α-cristobalite SiO2(101) with 4.9 single silanols per nm², C atom (bonded to 3 H and Al; C-Al 1.96 Å) of intact adsorbed AlMe2Cl, coverage 0.61 per nm² by r2SCAN+rVV10 → minimum C–H bond length 1.09 Å, d_max(C–H) 1.10 Å, vertical offset Δz from the highest non-H atom of the pre-adsorption surface 1.6 Å
surface-hydroxylated (0001) α-Al2O3 (areal density of bridging OH = 15.3 nm⁻²), C atom (in C8H24N4Ta; bonded to 3 H and N; one of 8 alike) of the adsorbed product of the step O-H* + Ta(NMe2)5 → O-Ta(NMe2)4* + HNMe2, coverage 0.73 per nm² by r2SCAN+rVV10 (remark: the product may have lower forms) → minimum C–H bond length 1.08 Å, d_max(C–H) 1.10 Å, internuclear distance of the carbon-nitrogen bond 1.44 Å, vertical offset Δz from the highest non-H atom of the pre-adsorption surface 2.8 Å
bare Ir(111), C atom (in C2H6B; bonded to 3 H and B) of reacted BMe3 (split into C2H6B (on Ir) and CH3 (on Ir)), coverage 0.98 per nm² by r2SCAN+rVV10 (remark: other products may be lower) → minimum C–H bond length 1.09 Å, d_max(C–H) 1.10 Å, internuclear distance of the carbon-boron bond 1.60 Å, vertical offset Δz from the highest non-H atom of the pre-adsorption surface 3.0 Å
Mo(110) (clean surface), C atom (in C4H12NSi; bonded to 3 H and N; one of 2 alike) of reacted SiMe3(NMe2) (split into C4H12NSi (on Mo) and CH3 (on Mo)), coverage 0.89 per nm² by r2SCAN+rVV10 (remark: other products may be lower) → minimum C–H bond length 1.09 Å, d_max(C–H) 1.10 Å, internuclear distance of the carbon-nitrogen bond 1.47 Å, vertical offset Δz from the highest non-H atom of the pre-adsorption surface 3.0 Å